* ZrRuFeGe (F-43m): hybrid DFT (HSE06) calculated smallest direct gap 1.442 eV
* C3S8 (P-1), at 3 gigapascals: rev-vdW-DF2 calculated smallest direct gap 1.403 eV